| Crystal | Symmetry | Case | Functional | Remark | Result |
|---|---|---|---|---|---|
| ordered Hf₀.₂₅Zr₀.₂₅Ti₀.₅Si₀.₇₅Ge₀.₂₅ | Pm, no. 6 | - | GGA-PBE | - | density of states within about 0.4 eV of the Fermi level 0.385 states/eV per atom; energy of mixing from HfTi3Si3Ge and HfZr3Si3Ge in the Pm structure 14.36 meV/atom |
| HfZrCO | R3m, no. 160 | - | r²SCAN+SOC | - | density of states within about 0.4 eV of the Fermi level 0.275 states/eV per atom |
| HfNbCN | P-6m2, no. 187 | neutral hafnium vacancy, supercell of 32 atoms | r²SCAN | - | density of states within about 0.4 eV of the Fermi level 0.241 states/eV per atom |
| NiCuAl | P3m1, no. 156 | - | MS2 | - | density of states within about 0.4 eV of the Fermi level 0.579 states/eV per atom |
| CoPdNi₄Si₁₂ | Cmmm, no. 65 | - | LDA | - | density of states within about 0.4 eV of the Fermi level 0.232 states/eV per atom |
| ordered Sn₀.₃₇₅Si₀.₁₂₅Ge₀.₅ | P3m1, no. 156 | - | LDA | - | density of states within about 0.4 eV of the Fermi level 0.086 states/eV per atom |
| Sn₂Si₆Ge₃C₅ | Imm2, no. 44 | - | GGA-PBEsol | - | density of states within about 0.4 eV of the Fermi level 0.138 states/eV per atom |
| Ti2Ni2GePt | Pmn21 | - | r²SCAN | - | density of states within about 0.4 eV of the Fermi level 0.755 states/eV per atom |
| SnPt₂Se₆ | R-3, no. 148 | - | PBE+D3(BJ) | - | density of states within about 0.4 eV of the Fermi level 0.174 states/eV per atom |
| CoAgAl₄ | R-3m, no. 166 | - | LDA | - | density of states within about 0.4 eV of the Fermi level 0.491 states/eV per atom |
| CsCl-type cobalt aluminide | - | ruthenium substituting for cobalt, x_Ru = 6.25% | GGA-PBE | - | density of states within about 0.4 eV of the Fermi level 0.398 states/eV per atom |
| TaWMo₂Se₈ | Pmm2, no. 25 | neutral molybdenum vacancy (site 2 of 2), supercell of 24 atoms | rSCAN | - | density of states within about 0.4 eV of the Fermi level 0.577 states/eV per atom |
| barium iron niobate | P4/mmm, no. 123 | - | GGA-PBE | - | density of states within about 0.4 eV of the Fermi level 0.219 states/eV per atom; spin polarisation near the Fermi level -38.16 %; largest spin moment on one atom 3.314 μB |
| Th2SiGe | Pmc21 | neutral Th vacancy (next to 4 Ge and 3 Si), 32-atom cell | r²SCAN+rVV10 | - | density of states within about 0.4 eV of the Fermi level 0.627 states/eV per atom |
| Re₂MoO₉ | Cmmm, no. 65 | bromine substituting for oxygen (site 3 of 4), 1 out of 18 | WC | - | density of states within about 0.4 eV of the Fermi level 0.381 states/eV per atom |
| Ir₃SnO₈ | P2/m, no. 10 | neutral interstitial hydrogen atom, supercell of 24 atoms | GGA-PBE | - | density of states within about 0.4 eV of the Fermi level 0.363 states/eV per atom |
| C15 CaAl₂ | - | neutral interstitial oxygen atom, supercell of 24 atoms | r²SCAN | - | density of states within about 0.4 eV of the Fermi level 0.433 states/eV per atom |
| TiHfCN | R-3m, no. 166 | neutral native carbon interstitial, supercell of 32 atoms | GGA-PBEsol | - | density of states within about 0.4 eV of the Fermi level 0.311 states/eV per atom |
| NbWSe₄ | P-6m2, no. 187 | bismuth substituting for selenium (next to 3 Nb), x_Bi = 25% | rev-vdW-DF2 | - | density of states within about 0.4 eV of the Fermi level 0.240 states/eV per atom |
| InGaSbBi | R3m, no. 160 | neutral antimony vacancy, supercell of 28 atoms | RPBE | - | density of states within about 0.4 eV of the Fermi level 0.350 states/eV per atom |
| ordered Zr₀.₅Ti₀.₅Si₂ | F222, no. 22 | neutral interstitial carbon atom, supercell of 36 atoms | r²SCAN | - | density of states within about 0.4 eV of the Fermi level 0.290 states/eV per atom |
| Ba₂Ag₂PBi | P-6m2, no. 187 | cesium substituting for barium, x_Cs = 5.56% | PBE+D4 | - | density of states within about 0.4 eV of the Fermi level 0.089 states/eV per atom |
| ordered Hf₀.₅Ti₀.₅B₂ | P6/mmm, no. 191 | - | r²SCAN | - | density of states within about 0.4 eV of the Fermi level 0.124 states/eV per atom |
| Ti₅Ge₃ | P6₃/mcm, no. 193 | - | LDA | - | density of states within about 0.4 eV of the Fermi level 0.695 states/eV per atom |
| TiTa₂Ge₂Si₄ | C2, no. 5 | neutral silicon vacancy (next to 2 Ge, 7 Si, 2 Ta and 3 Ti), supercell of 27 atoms | SCAN | - | density of states within about 0.4 eV of the Fermi level 0.360 states/eV per atom |
| Zr₄H₇O | P-43m, no. 215 | - | WC | doubtful | density of states within about 0.4 eV of the Fermi level 0.293 states/eV per atom |
| V₂CN | P4/mmm, no. 123 | boron substituting for carbon, x_B = 12.5% | r²SCAN | - | density of states within about 0.4 eV of the Fermi level 0.643 states/eV per atom |
| CoNiGe₄ | R-3m, no. 166 | neutral germanium-on-cobalt antisite, supercell of 24 atoms | GGA-PBEsol | - | density of states within about 0.4 eV of the Fermi level 0.373 states/eV per atom |
| Zr₁₀Sn₇ | P-31m, no. 162 | lead substituting for tin (6-fold site), 1 out of 14 | LDA | - | density of states within about 0.4 eV of the Fermi level 0.661 states/eV per atom |
| TaNbVN₃ | Amm2, no. 38 | neutral vanadium-on-niobium antisite, supercell of 30 atoms | r²SCAN | - | density of states within about 0.4 eV of the Fermi level 0.131 states/eV per atom |
| PbCdS₂ | P4/mmm, no. 123 | - | LDA | - | density of states within about 0.4 eV of the Fermi level 0.147 states/eV per atom |
| ordered InSb₀.₂₅As₀.₇₅ | I-42m, no. 121 | - | RPBE+D3 | - | density of states within about 0.4 eV of the Fermi level 0.421 states/eV per atom |